{"formula": "Li8SeO3", "sg": "Pm-3m", "xc": "LAK", "remark": "doubtful: it includes the strain energy of another functional's geometry", "energy of mixing from Li2O and Li2Se in the Fm-3m structure [meV/atom]": 190.3}